Simulation summary

Crystal  Symmetry  System  Functional  Remark  Result
MnSe  P4/nmm  Sb substituting for Mn, 1 in 16  LDA  -  density of states within about 0.4 eV of the Fermi level 0.154 states/eV per atom; spin polarisation near the Fermi level -53.16 %; net spin moment of the cell 3.995 μB; largest spin moment on one atom 4.151 μB
Al₄NP₂As  Cm, #8  neutral N_As center, cell size N_atoms = 32  PBE0  -  computed widest gap near the Fermi level 1.637 eV; computed gap between filled and empty levels 1.637 eV
AuInSn  P6₃mc, #186  Li_Au center, on 1 of 8 sublattice sites  r²SCAN  -  density of states within about 0.4 eV of the Fermi level 0.381 states/eV per atom
CaHfN₂  R3̄m, #166  (112̄0) slab, d_slab = 11.4 Å  WC  doubtful: it includes the strain energy of another functional's geometry  surface energy 2.23 J/m²
Pd₅CuAs  P4/mmm, #123  -  r²SCAN+SOC  -  density of states within about 0.4 eV of the Fermi level 0.568 states/eV per atom
PdNi3  R-3m  (11-20) surface, 5.1 Å film  r²SCAN  -  density of states within about 0.2 eV of the Fermi level 0.906 states/eV per atom; spin polarisation near the Fermi level -71.27 %; largest spin moment on one atom 1.014 μB
KScTl₂I₆  R3, #146  -  r²SCAN  -  lattice constant a 8.522 Å; lattice constant c 21.42 Å
Zr₃C  R3̄m, #166  (112̄0) slab, d_slab = 8.1 Å  r²SCAN  -  density of states within about 0.2 eV of the Fermi level 1.057 states/eV per atom
Al₆Sb₅As  P6̄2m, #189  -  OFR2  -  volume 22.2 Å³ per atom
TaCoAl₅  P4/mmm, #123  Cu_Co center, on 1 of 4 sublattice sites  HSE  -  substitution energy 1.09 eV
Ti3W4  -  (0001) film, about 13 Å thick ({111} on the underlying cubic axes), with Re for the outermost W  GGA-PBEsol  -  computed band gap 0.00 eV
In₃GaAl₂N₆  C2, #5  Zn_Al center, on 1 of 8 sublattice sites  HSE  doubtful: a missing or small moment may come from starting with too little spin, or none  computed widest gap near the Fermi level 1.780 eV; computed gap between filled and empty levels 0.000 eV
Nb₄O₅  P4₂/nmc, #137  Sb_Nb center, on 1 of 16 sublattice sites  mBEEF  doubtful: a missing or small moment may come from starting with too little spin, or none  density of states within about 0.4 eV of the Fermi level 0.320 states/eV per atom
Hf7Ti5N16  Pm  -  HSE  -  volume 11.2 Å³ per atom
HfRuCo₂B  P2/m, #10  Ir_Ru center, on 1 of 6 sublattice sites  GGA-PBEsol  -  density of states within about 0.4 eV of the Fermi level 0.486 states/eV per atom; spin polarisation near the Fermi level -28.08 %; net spin moment of the cell 4.63 μB; largest spin moment on one atom 0.447 μB
RhPt5Pd4  P4/mmm  (110) surface, 7.8 Å film  HSE  doubtful: it includes the strain energy of another functional's geometry  surface energy 1.87 J/m²